Rh7Pt2 (P-31m) / r²SCAN / Im ε_inter at ħω = 3 eV 15 / Im ε_inter at ħω = 5 eV 4.0
RbPbMnCl5 (C2/c) / r2SCAN+U+rVV10 / electron density-of-states effective mass 2.1 mₑ / effective density of states in the conduction band at 300 K 7.8e+19 cm^-3 / energy separation to the next conduction band of the same spin 0.18 eV / m_h 2.1 mₑ / valence-band density-of-states effective mass 2.9 mₑ / valence-band effective DOS at 300 K 1.2e+20 cm^-3
C19H16BrOP (P21) / HSE / calculated minimum vertical gap between the valence and conduction bands 4.15 eV / bandgap calculated with spin–orbit coupling (SOC) 4.15 eV
Y₈CoIn₃ (#186) / r²SCAN / ⟨q_Bader⟩(Y) 1.29 e / ⟨q_Bader⟩(Co) -3.07 e / ⟨q_Bader⟩(In) -2.43 e
Rb₂Hg₂PdBr₈ (#12) / r2SCAN+rVV10 / number of electrons in occupied 4p states per Br atom 5.5 / occupied Br 4p band centre relative to the VBM -2.11 eV
RuGe (#62) / r²SCAN / DOS(E_F) 0.75 per eV per atom
Sc6AsSe3S2 (C2/m) / r²SCAN / R(450 nm) 18 % / R(550 nm) 22 % / R(633 nm) 46 % / R(650 nm) 49 %
cesium niobate (#14) / r²SCAN / ⟨q_Bader⟩(Cs) 0.88 e / ⟨q_Bader⟩(Nb) 2.79 e / ⟨q_Bader⟩(O) -1.22 e
spinel MgSc₂Te₄ / r2SCAN+rVV10 / bulk modulus B_0 49 GPa
Remeika phase Ce₃Ru₄Sn₁₃ / r²SCAN / shortest Ru–Sn distance 2.66 Å / minimum Sn–Sn interatomic distance 3.02 Å / shortest Ce–Sn distance 3.41 Å
TaCr₂ (#227) / r²SCAN / ⟨q_Bader⟩(Ta) 0.72 e / ⟨q_Bader⟩(Cr) -0.36 e
AgGaP₂S₆ (#61) / r2SCAN+rVV10 / valence-band density-of-states effective mass 8.8 mₑ / valence-band effective DOS at 300 K 6.6e+20 cm^-3 / splitting of the top two valence bands 0.00 eV